{"formula": "monoclinic Bi2BrIS2", "sg": "P2/c", "xc": "DFT-r2SCAN", "electron band mass [m_0]": 0.21}
{"formula": "half-Heusler IrSnTa", "xc": "r²SCAN+rVV10", "electron band mass [m_0]": 0.32}
{"formula": "tetragonal AuI", "sg": "I41/amd", "xc": "r²SCAN+rVV10", "electron band mass [m_0]": 0.23}
{"formula": "orthorhombic S2Se2SnSr3", "sg": "Fmm2", "xc": "DFT-r2SCAN", "electron band mass [m_0]": 0.27}
{"formula": "orthorhombic CrITe2", "sg": "Cmcm", "xc": "r²SCAN+rVV10", "electron band mass [m_0]": 0.79}
{"formula": "orthorhombic AlAsO4", "sg": "Cmcm", "xc": "DFT-r2SCAN", "electron band mass [m_0]": 0.42}
{"formula": "cubic O3Te", "sg": "Fd-3m", "xc": "DFT-r2SCAN", "electron band mass [m_0]": 0.29}
{"formula": "TlLaSe2", "sg": "P63/mmc", "xc": "r²SCAN+rVV10", "electron band mass [m_0]": 1.34}
{"formula": "orthorhombic O2SrZn", "sg": "Pnma", "xc": "DFT-r2SCAN", "electron band mass [m_0]": 0.35}
{"formula": "YMgCI", "sg": "P-3m1", "xc": "DFT-r2SCAN", "electron band mass [m_0]": 1.07}
{"formula": "xenotime-type AsLuO4", "xc": "DFT-r2SCAN", "electron band mass [m_0]": 0.44}
{"formula": "Pb2MoO5", "sg": "C2/m", "xc": "DFT-PBEsol", "electron band mass [m_0]": 1.08}
{"formula": "orthorhombic As5Cd2Ga5I4", "sg": "Imm2", "xc": "r²SCAN+rVV10", "electron band mass [m_0]": 0.14}
{"formula": "2H-LiNbS2", "xc": "r²SCAN+rVV10", "electron band mass [m_0]": 0.61}
{"formula": "tetragonal Ba4Hf3O12Po", "sg": "P4/mbm", "xc": "DFT-r2SCAN", "electron band mass [m_0]": 0.53}
{"formula": "orthorhombic Br2Mo2S", "sg": "Cmcm", "xc": "r²SCAN+rVV10", "electron band mass [m_0]": 1.39}